With r²SCAN, we obtain for Ga on Al's site next to a vacancy of N in wurtzite AlN in P63mc (net spin 0 μB at charge +1 and 1 μB at charge 0) (remark: from an extrapolated curve; such barriers missed their lab check, and real ones can be far lower) a classical electron capture barrier at charge +1 from the configuration coordinate diagram of 0.14 eV.
With r²SCAN, we obtain for a Ga atom (bonded to 4 O; 3.77 Å from the defect) at an O vacancy holding two H (charge 0; as two H on metals; the missing O was bonded to 4 Zn; nearest metals Zn at 1.8 Å, Zn at 2.1 Å, Zn at 2.4 Å, Zn at 2.8 Å and Ga at 3.4 Å) in amorphous In-Ga-Zn-O (In:Ga:Zn = 1:3:6) (remark: such values missed their lab check; a learned potential made the glass) a ⁷¹Ga NMR quadrupolar coupling parameter C_Q of 15.8 MHz and a quadrupolar asymmetry parameter η_Q of 0.75.
Calculations on Al replacing Ni at the coincident-site interface formed by Si-terminated NiSi2(111) and Ta-terminated WC-type TaN(0001) (areal solute density 1/0.88 nm⁻², commensurate 7:12 surface cells, θ = 10.9°, ε(TaN) = -1%, -1%) with r²SCAN (remark: not checked against measurements; an idealized interface, with no sites tried inside the TaN) yield a segregation energy at the most stable site, relative to a substitutional site in bulk NiSi2 (negative = favorable segregation) of -1.24 eV.
With DD-PBE0 on HSE06 geometries, we obtain for a defect pair of a Sc substitutional on Zr and a Sc substitutional on Zr in m-zirconium oxide (charge -1, spin 1/2, about C1 symmetry, nucleus: Sc with 7 O at 2.06 to 2.27 Å, part of the defect, 2.15 Å from the atom with the most spin) (remark: not checked against measurements; this charge is never the stable one) an e²qQ/h of ⁴⁵Sc of -4.35 MHz.
With r²SCAN, we obtain for an extra Pt atom in amorphous Si2N2O (charge +1, Fermi level at mid-gap, mean over cells' lowest sites) (remark: not checked against measurements; a learned potential made the glass; the guest binds to a flaw of the glass in some cells) an E_sol (ref. bulk Pt) of 3.02 eV and a solution energy relative to an isolated Pt atom of -2.65 eV.
Calculations on the band of the antisymmetric Ru-O stretch of O bonded to Ir and Ru (one mode per cell) at the reacting site after the step RuO4 → RuO3* + O* on bare Ir(111) (1.0 nm² cell) with rev-vdW-DF2 (remark: the product may have lower forms) yield an average length of the stretching bonds of 1.823 Å.
With HSE06 on r²SCAN geometries, we obtain for an O atom (bonded to 3 Ga; 3.22 Å from the defect) at interstitial H (charge -1; as a hydroxyl; nearest metals Ga at 2.4 Å, Ga at 2.5 Å, Ga at 2.6 Å, Ga at 2.6 Å and Ga at 2.9 Å) in glassy Ga2O3 (remark: such values missed their lab check; a learned potential made the glass; metals trap two of the electrons; includes a lasting rearrangement of the glass) a ¹⁷O quadrupole coupling constant (C_Q) of 5.54 MHz.
Calculations on the gas-phase ligand exchange Cu(hfac)(cod) + AlH3 → CuH(cod) + AlH2(hfac) (cod: 1,5-cyclooctadiene, hfac: hexafluoroacetylacetonate) with ωB97X-D3(BJ) yield an entropy of the singlet transition state for step 2 of 2 relative to the separated reactants at 298 K and 1 bar of -161.9 J/(mol K) and a zero-point vibrational energy (ZPVE) of the transition state relative to the separated reactants for singlet step 2 of 2 of 9.6 kJ mol⁻¹.
With r²SCAN + T-matrix and Boltzmann transport, we obtain for Ta on C's site in 4H-SiC in P63mc (4H polytype, quasi-cubic (k) C site, charge +2, 1 unpaired electron, Ta relaxed off the site, no free-carrier scattering, averaged over directions) (remark: this method missed its lab check on dopants that give free carriers; the defect's scattering is probably a little low; leaves out scattering by the defect's spin or reorientation) a critical defect density n_c for a 10% loss of lattice thermal conductivity (LTC) at 300 K of 8.9e+17 per cm³ and a critical defect density n_c for a 50% loss of lattice thermal conductivity (LTC) at 300 K of 1.6e+19 per cm³.
With ωB97M-V//r²SCAN+rVV10, we obtain for SiMe3Cl adsorbed on GaN(0001), with three Cl for every four top Ga atoms (molecularly adsorbed at 0.95 per nm²) (remark: not checked against measurements; the slab has an unscreened polarization field) an adsorption energy E_ads (negative = exothermic) of -0.42 eV.
Calculations on a defect pair of a Zn substitutional on Sn and an interstitial H atom in rutile stannic oxide (charge 0, spin 1/2, about C1 symmetry, nucleus: Sn with 6 O at 2.01 to 2.07 Å, 4.72 Å from the atom with the most spin) with PBEsol on HSE06 geometries (remark: the isotropic part lacks core polarization) yield a Fermi contact term of the ¹¹⁹Sn hyperfine interaction of 27.8 MHz and an A_dip(¹¹⁹Sn) (A∥ = A_iso + 2A_dip) of 0.34 MHz.
Calculations on Er on Bi's site in rhombohedral Bi2Te3 in R-3m (with the pure elements as reservoirs) with rev-vdW-DF2 with HSE06 band edges (remark: the guest's 4f shell is frozen; not checked against measurements) yield an E_form (E_F at midgap) of -2.60 eV and an equilibrium charge state for a mid-gap Fermi level of 0.00 e.
Calculations on an interstitial Ni atom in MoP (molybdenum monophosphide) in No. 187 with RPBE on r²SCAN geometries (remark: not checked against measurements) yield a dissolution energy of Ni, referenced to bulk Ni of 2.12 eV.
With r²SCAN molecular dynamics, we obtain for a recoiling S atom in WS2 (2H polytype, bonded to 3 W, 150-atom cell at 0 K, at r2SCAN+rVV10's lattice, kicked along [-0.18 -0.82 1 0.12], 50° from pointing at a bonded neighbour, on a line that passes 0.8 Å from the W atom 3.9 Å ahead, one trajectory after a recoil of 11.9 eV) a potential energy increase ΔU with respect to the ideal lattice after 3.98 fs of 0.77 eV, a potential energy increase ΔU with respect to the ideal lattice after 5.36 fs of 1.38 eV, a potential energy increase ΔU with respect to the ideal lattice after 8.24 fs of 3.02 eV, a potential energy increase ΔU with respect to the ideal lattice after 13.16 fs of 5.73 eV, a potential energy increase ΔU with respect to the ideal lattice after 19.18 fs of 7.21 eV and a potential energy increase ΔU with respect to the ideal lattice after 26.4 fs of 7.84 eV.
With r²SCAN ΔSCF on r²SCAN+rVV10 geometries, we obtain for a surface Mo atom (bonded to 10 Mo, and to Mo of the adsorbate; level with the adsorbate-free surface's top heavy atom) beside intact adsorbed Mo(NMe2)4 on bare Mo(110) slab (surface coverage 0.89 nm⁻²) (remark: its lab check passed, but had no case like this; partly dissociated, with a bond stretched by over 18%) a binding energy of the Mo 3d5/2 photoemission line (zero at the Fermi level, calibrated using one measured line) of 227.74 eV, a Mo 3d5/2 core-level shift with respect to the substrate line of -0.16 eV, a Mo 3d5/2 core-level shift excluding final-state screening, relative to the same line of the substrate of -0.17 eV and a final-state contribution to the Mo 3d5/2 core-level shift relative to the substrate peak of 0.01 eV.
Calculations on the reaction Si-H + HBr → Si-Br + H2 of one molecule with one Si-H bond in amorphous Si46N32C26H28 (SiCN:H, [H] = 21 at.%) (mean from a sample of 3 typical bonds) with r²SCAN on r²SCAN+rVV10 geometries (remark: the same calculation in r2SCAN+rVV10 missed its lab check on reaction energies; the glass is a bond-switching model; this glass's gap and easiest reactions may be those of defects; many such bonds gave no path) yield an E(reacted glass) + E(gas-phase by-product) − E(pristine glass) − E(gas-phase reactant) of -0.41 eV.